| crystal | space group | system | theory | remark | result |
|---|---|---|---|---|---|
| a-In-Ga-O (In:Ga = 1:1) containing an O_i defect | - | E$_F$ = E$_{CBM}$, μ = ½E(O$_2$) | HSE06 (relaxed in HSE06) | a learned potential made the glass; not checked against measurements, and a related check on crystals missed | standard deviation over sites of the formation energy (charge -2) 0.37 eV |
| Sn substituting for Ti in amorphous Ti$_{42}$C$_{17}$N$_{41}$ | - | sample mean, one value per site | RPBE on r2SCAN geometries | not checked against measurements; a learned potential made the glass; some hops differ from the host atom's; sites were chosen for an easy hop of the host's atom | binding energy to a neighbouring Ti vacancy (positive if they attract) 0.44 eV |
| amorphous HfO$_2$ surface with 6.7 OH nm⁻² | - | etch step *Hf + *OH + HF(g) + NH3(g) → *Hf-F + H2O(g) + NH3(g) (HF turning OH into H2O, with NH3 as the proton's relay), cell area 1.19 nm² | RPBE//r2SCAN+rVV10 | not checked against measurements; a better way to the gas may need less; one patch of a glass that a learned potential made; the product is barely a minimum | desorption energy of both gaseous products 0.93 eV |
| Si(100)-(2×1), with one H on each dimer atom, then modified (H replaced by Br: 6.8 per nm²) | - | recoil ejection of SiBr from the surface, kick along the outward normal to the group SiBr as a whole, which has 3 Si-Si bonds to the surface and whose Si lies 2.10 Å below the highest atom, 1.18 nm² cell at 0 K, one trajectory after a recoil of 16.44 eV | r2SCAN molecular dynamics | - | kinetic energy of the SiBr along the normal (at 82.05 fs) 7.22 eV; kinetic energy of the SiBr along the normal (at 96.02 fs) 6.76 eV; kinetic energy of the SiBr along the normal (at 110.94 fs) 6.51 eV; kinetic energy of the SiBr along the normal (at 123.7 fs) 6.42 eV; kinetic energy of the SiBr along the normal (at 139.19 fs) 6.37 eV |
| amorphous In-Ga-Zn oxide (In:Ga:Zn = 1:3:2) | - | O atom (bonded to 1 In and 2 Zn; 2.73 Å from the defect) at an O vacancy holding one H (charge -1; as H on metal; the missing O was bonded to 2 In, 1 Ga and 1 Zn; nearest metals Ga at 2.1 Å, In at 2.2 Å, Zn at 2.2 Å, In at 2.4 Å and Zn at 3.2 Å) | r2SCAN | not checked against measurements; a learned potential made the glass; it may ionize in a larger cell; metals trap two of the electrons, and in HSE06 such forms are almost never as stable as charge +1; without the cell's charged background, about 0.2 eV higher per unit of positive charge; with the core hole its sign may differ | initial-state O 1s binding-energy shift (relative to its element's mean in the defect-free film) -1.03 eV; initial-state O 1s binding-energy shift (relative to the same atom without the defect) -0.04 eV |
| aqueous-phase In–N bond scission by HF + H$_3$O⁺ in the InN model cluster In(OH)$_2$(H$_2$O)-NHIn(OH)$_2$(H$_2$O) | - | explicit solvation by 3 extra waters, 1 molar etchant in preassociated form, bond from metal to entering group formed first | PBE0-D3(BJ)/SMD//B3LYP-D4 | this method missed its lab check; the change with temperature is unreliable; the metal has fewer neighbors than in many solids, so may react far more easily than its film; the metal may hold too few waters; ωB97M-V's barriers on metals are below measured ones; forms with a further bridge, which can be much lower, were left out | log10 of the Eyring rate per bond in s⁻¹ (80 °C, 1 mol/L of preassociated etchant) 2.8 |
| a-In–Ga–Zn–O with cation ratio In:Ga:Zn = 1:1:2 | - | O atom (bonded to 2 Ga and 1 Zn; 3.02 Å from the defect) at interstitial H (charge -1; as a hydroxyl; nearest metals Zn at 2.5 Å, Ga at 2.5 Å, Zn at 2.6 Å, Ga at 2.7 Å and Zn at 2.8 Å) | r2SCAN | such values missed their lab check; a learned potential made the glass; metals trap two of the electrons, and in HSE06 such forms are almost never as stable as charge +1; includes a lasting rearrangement of the glass | quadrupole coupling C_Q of ¹⁷O 3.62 MHz; field-gradient asymmetry η 0.62 |
| Zr diffusion along the Σ5 (310)[001] symmetric tilt grain boundary in fcc Cu | - | - | r2SCAN | this method missed its lab check | energy of the substitutional Zr above the most stable state of Zr there 0.00 eV; energy of the pair of substitutional Zr and a vacancy on Cu sites above the most stable state of Zr there 0.49 eV; energy of the Zr interstitial or interstitialcy above the most stable state of Zr there 0.24 eV |
| an O vacancy holding two H in amorphous InGaZnO4 of low density (4.75 g/cm³) | - | 8 sampled sites that can trap electrons, Fermi level at the conduction band minimum | DD-PBE0 | a learned potential made the glass; not checked against measurements | share of sites whose stable charge is 0 100 % |
| F-Ge(100) surface (2×1, 1 F on each dimer atom) | - | etch step (*Ge)2GeF2 + HCl(g) → (*Ge)GeClF2 + *GeH (HCl breaking the Ge-Ge back bond; once the site has reacted with 1 F2), in-plane cell area of 1.28 nm² | r2SCAN+rVV10 | its k-points omit Γ, so the gap may be too wide | calculated gap of the thin slab with its surface states (before the step) 1.36 eV; calculated gap of the thin slab with its surface states (at the transition state) 1.16 eV; calculated gap of the thin slab with its surface states (with the products adsorbed) 1.41 eV |
| hexagonal Ti (titanium) | #194 | interstitial chlorine ($\mathrm{Cl_{i}}$), 1 bar Cl$_2$ atmosphere, in the absence of compound formation | PBEsol on rescaled r2SCAN geometries | not checked against measurements; beyond the dilute limit, so only a formal value | log10 of the solubility in Cl atoms per host atom (100 °C) 4.3; log10 of the solubility in Cl atoms per host atom (400 °C) 0.2; log10 of the solubility in Cl atoms per host atom (800 °C) -1.7 |
| tetragonal SrTiO3 | I4/mcm | Zn on Ti's site, net spin 1 μB at charge -1 and 0 μB at charge -2 | HISS + one-dimensional multiphonon theory with HSE06 coupling | one charge is never the lowest (negative U); depends on the cell's size; may include a distortion of the host itself; other routes probably dominate; such values missed their lab check badly, and real capture can be far faster | direct multiphonon capture cross-section at 300 K (hole capture at charge -2) 3.4e-15 cm² |